At the r2SCAN+rVV10 level, C9H9NO5S (space group P-1) shows a nearest neighbours (O–S) of 1.44 Å.
According to r²SCAN, Ga3 Ir2 (space group P-3m1) has a nearest neighbours (Ir–Ga) of 2.49 Å.
According to r²SCAN, YScCmSbO7 (space group Imma) has a nearest neighbours (Sb–O) of 1.97 Å, a nearest neighbours (Sc–O) of 2.09 Å, a nearest neighbours (Y–O) of 2.19 Å and a nearest neighbours (Cm–O) of 2.34 Å.
At the r²SCAN level, Li1 Pd1 Rh1 Si1 (space group F-43m) shows a nearest neighbours (Li–Pd) of 2.52 Å, a nearest neighbours (Li–Rh) of 2.52 Å and a nearest neighbours (Rh–Si) of 2.52 Å.
According to r2SCAN+rVV10, C14H18BrNOS (space group P21) has a nearest neighbours (H–N) of 1.02 Å, a nearest neighbours (C–H) of 1.08 Å, a nearest neighbours (C–O) of 1.23 Å, a nearest neighbours (C–C) of 1.33 Å, a nearest neighbours (C–S) of 1.80 Å and a nearest neighbours (C–Br) of 1.90 Å.
At the r²SCAN level, Au1 Ge1 Li2 (space group F-43m) shows a nearest neighbours (Li–Au) of 2.67 Å, a nearest neighbours (Li–Ge) of 2.67 Å and a nearest neighbours (Li–Li) of 2.67 Å.
At the r2SCAN+U level, litidionite (KNaCuSi4O10) shows a nearest neighbours (Si–O) of 1.58 Å, a nearest neighbours (Cu–O) of 1.96 Å, a nearest neighbours (Na–O) of 2.40 Å and a nearest neighbours (K–O) of 2.66 Å.
According to r2SCAN+rVV10, As1 Ca1 Cl3 Sr2 (space group P4/mmm) has a nearest neighbours (Ca–As) of 2.93 Å and a nearest neighbours (Sr–Cl) of 2.93 Å.
At the r²SCAN level, Lu1 Np1 O6 Ra2 (space group Fm-3m) shows a nearest neighbours (Np–O) of 2.15 Å, a nearest neighbours (Lu–O) of 2.21 Å and a nearest neighbours (Ra–O) of 3.08 Å.
According to r²SCAN, Cr4 Hf1 V1 (space group F-43m) has a nearest neighbours (Cr–Cr) of 2.42 Å, a nearest neighbours (Hf–Cr) of 2.85 Å and a nearest neighbours (V–Cr) of 2.85 Å.
At the r2SCAN+rVV10 level, C12H10Cl2N6S2Zn (space group C2/c) shows a nearest neighbours (N–H) of 1.02 Å, a nearest neighbours (C–H) of 1.08 Å, a nearest neighbours (C–N) of 1.34 Å, a nearest neighbours (N–S) of 1.61 Å, a nearest neighbours (Zn–N) of 2.06 Å and a nearest neighbours (Zn–Cl) of 2.24 Å.
According to r²SCAN, Al5 Fe4 Ru1 (space group P4/mmm) has a nearest neighbours (Fe–Al) of 2.49 Å and a nearest neighbours (Ru–Al) of 2.57 Å.
According to r²SCAN, Al1 Cu1 Hf1 Ni1 (space group P-3m1) has a nearest neighbours (Cu–Al) of 2.47 Å, a nearest neighbours (Ni–Al) of 2.47 Å and a nearest neighbours (Hf–Ni) of 2.59 Å.
According to r²SCAN, Co1 Fe4 (space group C2/m) has a nearest neighbours (Fe–Co) of 2.45 Å.
At the r2SCAN+rVV10 level, Tl2NpBr8 (space group C2/m) shows a nearest neighbours (Np–Br) of 2.74 Å and a nearest neighbours (Tl–Br) of 2.92 Å.
According to r²SCAN, Al4 Au4 Sr3 (space group I-43m) has a nearest neighbours (Au–Al) of 2.51 Å and a nearest neighbours (Sr–Au) of 3.29 Å.
According to r2SCAN+U, Cr1 Cs1 F6 Ga1 (space group Imma) has a nearest neighbours (Ga–F) of 1.87 Å, a nearest neighbours (Cr–F) of 1.97 Å and a nearest neighbours (Cs–F) of 3.11 Å.
According to r2SCAN+rVV10, Cu1 K5 Sb2 (space group R-3m) has a nearest neighbours (Cu–Sb) of 2.47 Å, a nearest neighbours (K–Sb) of 3.49 Å, a nearest neighbours (K–Cu) of 3.50 Å and a nearest neighbours (K–K) of 3.68 Å.
At the r²SCAN level, Pd2 Pt4 Sb1 (space group P1) shows a nearest neighbours (Pd–Sb) of 2.71 Å, a nearest neighbours (Pt–Sb) of 2.73 Å, a nearest neighbours (Pt–Pt) of 2.74 Å, a nearest neighbours (Pd–Pt) of 2.76 Å and a nearest neighbours (Pd–Pd) of 2.77 Å.
At the r2SCAN+rVV10 level, As4 Ba4 Ge1 (space group P42/nmc) shows a nearest neighbours (Ge–As) of 2.49 Å and a nearest neighbours (Ba–Ge) of 3.30 Å.
At the r²SCAN level, BiMgRuO6 (space group P-31c) shows a nearest neighbours (Ru–O) of 1.94 Å, a nearest neighbours (Bi–O) of 2.13 Å and a nearest neighbours (Mg–O) of 2.16 Å.
According to r2SCAN+U, strontium cobalt tungstate (space group C2/m) has a nearest neighbours (W–O) of 1.92 Å, a nearest neighbours (Co–O) of 2.09 Å and a nearest neighbours (Sr–O) of 2.53 Å.
According to r²SCAN, Cr2 Na3 S6 Ti1 (space group C2/m) has a nearest neighbours (Cr–S) of 2.43 Å, a nearest neighbours (Ti–S) of 2.49 Å and a nearest neighbours (Na–S) of 2.79 Å.
According to r2SCAN+rVV10, SrPb4Se5 (space group Immm) has a nearest neighbours (Pb–Se) of 3.07 Å and a nearest neighbours (Sr–Se) of 3.08 Å.